Simulation summary

Crystal  Space group  System  Method  Remark  Result
α-cristobalite SiO2(101) with 4.9 single silanols per nm²  -  reaction O-SiHCl2* + H → O-SiHCl* + HCl (ligand's removal by a hydrogen atom; following O-H* + SiHCl3 → O-SiHCl2* + HCl; the grafted Si is bonded to one O of the surface), 1.63 nm² cell  rev-vdW-DF2//r2SCAN+rVV10  not checked against measurements  E_rxn (non-interacting reactants to non-interacting products) 0.16 eV; ΔE (separated reactants → adsorbed products, before desorption) -0.20 eV; desorption energy of the gaseous byproduct 0.36 eV
niobium carbide  Fm-3m  brittle cleavage parallel to the (111) crystallographic plane, stepped fracture surface, in-plane cell vectors of 6.34 and 6.34 Å at 60° to each other  PBEsol on rescaled r2SCAN geometries  not checked against measurements  relaxed W_sep (two-surface total, lowest-energy r2SCAN geometry found) 6.54 J m-2
hcp Ru(0001) / 7 atomic planes of bcc Ta(110) / hcp Ru(0001) junction  -  stack listed bottom to top, 11:9:11 surface unit cells, maximum strain 0.1%, twist between close-packed rows of successive crystals 5° then 5°  PBEsol  the same calculation in r2SCAN missed its lab check; an idealized interface  Dupré work of adhesion of the Ta/upper Ru interface 5.50 J m-2
monoclinic hafnium oxide  -  interstitial boron atom, overall spin moment 0 μB when the defect charge is +3, 1 μB when it is +2, metastable arrangement when it is +3  r2SCAN + one-dimensional multiphonon theory with HSE06 coupling  one charge is never the lowest (negative U); the carrier changes its orbital on the way; from an extrapolated curve; near or past the s-wave limit, so it only shows fast capture; such values missed their lab check badly, and real capture can be far faster  electron capture cross section by direct multiphonon emission at 300 K for the defect in charge state +3 4.6e-13 cm²
Hf(NEt2)4 adsorbed on β-Si3N4(0001) with 6.0 F and 6.0 NH per nm²  -  0.67 intact molecules per nm²  r2SCAN+rVV10  -  closest nonbonded contact between adsorbate H and surface F 2.30 Å
layer-ordered wurtzite GaN with Sc on 50% of cation sites, filling one basal plane after the next adjacent one  -  σ = 0, Ga24Sc24N48 supercell  r2SCAN  not checked against measurements  ε⊥^S (static, E ⊥ c) 11.50; static dielectric constant parallel to c at constant strain, ε∥^S 12.47
gas-phase reaction ZnMe(SH) → ZnMe + SH  -  -  a collision-limit estimate on ωB97M-V//PBE0-D3(BJ)  not checked against measurements  maximum possible log10 k∞ at 200 °C, k∞ in s⁻¹ -23.6; maximum possible log10 k∞ at 300 °C, k∞ in s⁻¹ -16.6; maximum possible log10 k∞ at 400 °C, k∞ in s⁻¹ -11.6
single tungsten atom on free-standing monolayer 1H-MoS2 with O in place of both S atoms of one column  -  -  r2SCAN+rVV10  this method missed its lab check; a lower state that displaces an atom of the sheet isn't counted  maximum binding energy over all sites, relative to the free atom (positive = bound) 4.70 eV; adsorption energy at the most stable site relative to bulk W, negative if more stable than the bulk 3.66 eV; energy at the most stable site relative to an adatom on the pristine sheet -2.77 eV
cubic titanium trifluoride  -  -  rev-vdW-DF2  not checked against measurements; open d shells are described poorly without a U  enthalpy of formation at 298 K from solid Ti and F2 gas at 1 bar (harmonic approximation) -3.418 eV/atom
C11b MoSi2(110) homojunction with an interfacial chlorine coverage of 2.8 atoms/nm²  -  listed in order from bottom to top, close-packed rows aligned in plane  r2SCAN  an idealized interface  average Bader charge per Cl atom in the interlayer -0.82 e; d_min(Cl-Si) 2.38 Å; d_min(Cl-Mo) 2.47 Å
gas-phase fragmentation [RhF(CO)3]⁺ → [RhF(CO)2]⁺ + CO  -  -  ωB97M-V//ωB97X-D3(BJ)  not checked against measurements  ΔE_diss(0 K) 1.54 eV
reactant complex of the gas-phase reaction CoCp(CO) + HOSiH2OSiH2OH → CoH(OSiH2OSiH2OH)Cp(CO)  -  triplet; second reactant: a molecular model of a pair of neighbouring silanols; surface modeled: silica  r2SCAN-D4//ωB97X-D3(BJ)  not checked against measurements  enthalpy change from the free reactants at 298 K -49.8 kJ/mol
the Σ39 (752)[-111] symmetric tilt grain boundary in CsCl-type NiAl  -  -  PBEsol  not checked against measurements  grain boundary formation energy 1.145 J m-2
NH2 adsorbed on Ru(0001) precovered with 1.3 dmpd per nm²  -  1.59 nm² cell, dmpd: 2,4-dimethylpentadienyl  rev-vdW-DF2  this method missed its lab check on clean surfaces  formation energy w.r.t. NH3(g) + H2(g) -0.62 eV
O⁻ formation from gaseous OsOCl3 by electron-induced ion-pair dissociation, leaving OsCl3⁺  -  -  ωB97M-V//ωB97X-D3(BJ)  not checked against measurements  thermochemical threshold Eth(0 K) 12.37 eV
amorphous indium-zinc oxide (5:1 In:Zn)  -  In atom (bonded to 5 O; to 4 O without the defect; 3.18 Å from the defect) at interstitial H (charge -1; as H on metal; nearest metals In at 1.9 Å, In at 2.3 Å, Zn at 2.6 Å, Zn at 2.9 Å and In at 3.2 Å)  r2SCAN  not checked against measurements; a learned potential made the glass; usually not the lowest form at this charge; without the cell's charged background, about 0.2 eV higher per unit of positive charge; with the core hole its sign may differ  initial-state chemical shift of the In 1s binding energy from its mean in the defect-free film -0.03 eV; initial-state indium 1s core-electron binding energy minus that of the same atom without the defect 0.07 eV
monoclinic zirconia  -  carbon substitutional on oxygen paired with a missing oxygen atom, lowest-energy configuration for each charge state  DD-r2SCAN  not checked against measurements  relaxation volume of the defect with charge -1, electron chemical potential at the VBM 7.2 Å³; charge-state -1 relaxation volume, Fermi level pinned to the conduction band edge 6.9 Å³
Hf0.5Zr0.5O2 on Si(001) with an interfacial SiO2 layer  -  Si atom (bonded to 1 H at 1.49 Å and 3 Si at 2.37 to 2.43 Å; 0.5 Å into the Si from the Si/SiO2 interface at the channel's upper face) in a stack  HSE06 ΔSCF  atoms' shifts narrowly missed their lab check; one small model of the interface; the frozen core made Si's shifts 12% too large in test molecules  Si 2p core-level shift with respect to the mean binding energy in the silicon interior 0.25 eV
conversion of adsorbed NH3 and adsorbed chlorine into adsorbed NH2 and adsorbed HCl on Mo(110)  -  -  r2SCAN+rVV10//rev-vdW-DF2  the same calculation in rev-vdW-DF2 missed its lab check; probably too high; only an estimate, as no saddle converged  E_act vs. separately adsorbed reactants 1.88 eV
bare anatase TiO2(101) after fluorine-for-oxygen substitution (0.9 O nm⁻² replaced, F:O exchange ratio 2:1)  -  in-plane supercell area: 1.16 nm2  RPBE//r2SCAN+rVV10  -  vacuum-level shift ΔE_vac from the unmodified surface, with the slab-interior potential as reference 0.37 eV
a-InGaZnO4 (low density, 5.24 g/cc)  -  O atom (bonded to 3 In and 1 Ga; 3.50 Å from the defect) at an O vacancy (charge +2; the missing O was bonded to 2 Ga and 1 Zn; nearest metals Zn at 2.3 Å, Ga at 2.5 Å, Ga at 2.7 Å, In at 3.3 Å and Ga at 3.8 Å)  LAK on r2SCAN geometries  such values missed their lab check; a learned potential made the glass; includes a lasting rearrangement of the glass  ¹⁷O C_Q -2.33 MHz
gaseous ReO3Me  -  name: methyltrioxorhenium  PBE0-D3(BJ)//ωB97X-D3(BJ)  -  IE_v 11.73 eV
the aqueous equilibrium [Ba(H2O)9]²⁺ + NO3⁻ ⇌ [Ba(NO3)(H2O)8]⁺ + H2O  -  ligand, in any protonation state: nitrate  PBE0-D3(BJ)/SMD//B3LYP-D4 with no outer waters  the same calculation in ωB97M-V/SMD missed its lab check; the method's mean absolute error on like measurements is 8.8 log units  log₁₀ K_bind (25 °C) -0.3
beta-Ga2O3  C2/m  Li on Ga's site, on the Ga site with 4 O neighbours at a mean 1.84 Å, net spin 3 μB at charge +1 and 2 μB at charge 0, in a metastable form at charge 0  r2SCAN  the spin is unsure; this method missed its lab check  ε(+/0) − Ev 0.25 eV; Ec − ε(+/0) 2.77 eV
an O vacancy in amorphous Ga-Zn oxide (Ga:Zn = 1:5)  -  150-atom sample no. 4  HISS  a learned potential made the glass; not checked against measurements; the highest saddle's energy is only estimated  long-range migration enthalpy Em from the ground-state site, q = +2 1.69 eV
first transition state in the aqueous oxidation of the Si-Sn bond of SiH2(OH)-SnH3 (a cluster model of SiGeSn) by H2O2  -  3 further explicit waters, etchant at 1 mol/L, multistep oxidation; at this point: Si-O forms, Si-Sn breaks and H transfer  ωB97M-V/SMD//B3LYP-D4  -  Wiberg bond order between the central Si and the leaving Sn 0.78; net atomic charge of the silicon centre from intrinsic atomic orbitals 0.97 e; IAO atomic charge on the departing Sn atom 0.26 e; Wiberg bond index of the forming Si–O bond 0.34
B-tantalum pentoxide  -  scandium substitutional on tantalum  r2SCAN with HSE06 band edges  a charge may not be stable  zero-phonon line energy E_ZPL for capture of an electron by the defect with charge -1 3.60 eV; lattice relaxation energy for electron capture by the -1 charge state 1.35 eV; average phonon energy ⟨ħω⟩ for electron trapping at a defect of charge -1 53 meV; S (Huang–Rhys, lower bound) for e⁻ capture at q = -1 25.6; classical barrier for nonradiative electron capture in the -1 charge state 0.94 eV; emission linewidth at 300 K for electron capture by the -1 charge state 0.71 eV
amorphous gallium-zinc oxide (1:1 Ga:Zn)  -  O vacancy (charge +1; the missing O was bonded to 2 Ga and 1 Zn; nearest metals Ga at 1.9 Å, Zn at 1.9 Å, Ga at 2.5 Å, Zn at 3.0 Å and Ga at 3.4 Å)  HSE06 on r2SCAN geometries  not checked against measurements; a learned potential made the glass; this form is never the stable one in HSE06  rms width of the whole ESR spectrum from In, Ga and H hyperfine coupling 71.1 mT; standard deviation σ of the entire In, Ga and H hyperfine pattern in ESR after removing the nucleus with the largest contribution 1.1 mT; normalized participation ratio of the spin density (~160-atom cell) 0.036
single Rh adatom at an Bi-substituted B-type step of Rh(111), with every second edge atom replaced by Bi  -  -  transition-state theory on PBEsol  the same calculation in r2SCAN+rVV10 missed its lab check on barriers; the added element's arrangement is assumed  single-path rate of terrace migration by hopping at 25 °C 1.1e+09 s⁻¹; single-path rate of terrace migration by hopping at 100 °C 5e+09 s⁻¹; single-path rate of terrace migration by hopping at 250 °C 2.8e+10 s⁻¹; single-path rate of terrace migration by hopping at 400 °C 7.3e+10 s⁻¹
gas-phase reaction Fe(C6H6)(cod) → Fe(C6H6) + cod  -  cod: 1,5-cyclooctadiene  ωB97M-V//PBE0-D3(BJ)  not checked against measurements; the functionals disagree widely; spin-contaminated  reaction enthalpy for bond cleavage at 298 K 201.2 kJ/mol; reaction free energy at 298 K and 1 bar 137 kJ/mol; reaction free energy at 500 K and 1 bar 93 kJ/mol; reaction free energy at 700 K and 1 bar 50 kJ/mol
amorphous indium-gallium oxide (2:1 In:Ga)  -  O atom (bonded to 1 In and 2 Ga at 1.84 to 2.13 Å), pristine structure from quench run 2  LAK on r2SCAN geometries  such values missed their lab check; a learned potential made the glass  ¹⁷O C_Q 5.03 MHz
gas-phase reaction Si(allyl)F3 → SiF3 + allyl  -  -  r2SCAN-D4//PBE0-D3(BJ)  not checked against measurements  reaction enthalpy for bond cleavage at 298 K 314.2 kJ/mol